Computed values

* Si (silicon) in Fd-3m, Hf substituting for Si at the Lomer dislocation, Burgers vector 1/2⟨110⟩, line along ⟨110⟩, glide plane (001), core structure: 5/7 ring, one defect per 15.4 Å of line: r²SCAN (remark: the crystal between the cell's cores is strongly sheared) Hf nearest-neighbour distance at the dislocation core (q = 0) 2.57 angstrom, net atomic charge of Hf at the dislocation core from Löwdin population analysis, charge state 0 0.60 e, core-centre distance of the minimum-energy site, charge 0 4.4 angstrom, percentage excess in Voronoi volume, in the pristine core, at its preferred site in charge state 0 1.9 %